First-principles data

Crystal	Symmetry	Case	Method	Result
Cd2SSe	R3m	-	PBE	lowest optical phonon at the zone centre (negative if imaginary) 38.28 cm⁻¹
CdMgBr2I2	Pmm2	shear strain of +2.4% between the [010] and [001] directions	PET-OMat-S+D3(BJ) (machine-learned potential)	energy relative to the unstrained cell 0.470 meV/atom; shear stress 0.170 GPa